Simulation summary

CaAuP(11-20) (P63/mmc), 8.5 Å film by mBEEF (remark: doubtful: it includes the strain energy of another functional's geometry) → surface energy σ 0.84 J/m^2
ZrWO4(110) (I41/amd), 5.2 Å film by PBEsol → surface energy σ 1.29 J/m^2
Si2Te (Cmcm), sheet, 1 layer by r2SCAN → work function φ 4.13 eV
Mn2Pt6Ni (Fmmm), (010) surface, 11.3 Å film by r2SCAN (remark: not the ground state) → density of states within about 0.2 eV of the Fermi energy 0.750 states/eV per atom, electron spin polarization in an energy window around EF 2.34 %, maximum local spin moment 3.975 μB
Ti5Ta3C4 (Cm), point defect B_C (next to 2 Ta and 4 Ti), 1 in 8 by r2SCAN → unit-cell parameter a 10.58 Å, unit cell dimension b 6.127 Å, unit-cell parameter c 6.113 Å, mean dopant-site bond length (CN = 6) 2.177 Å, relative change in volume per atom 1.016 %
Ba4Co4SiGe3 (I4mm) by PBEsol → ΔHf -0.44 eV per atom
MgTiNi2Sb2 (I-42d) by PBEsol → ΔHf -0.59 eV per atom
TbNi2P2 (I4/mmm) by PBEsol → ΔHf -1.13 eV per atom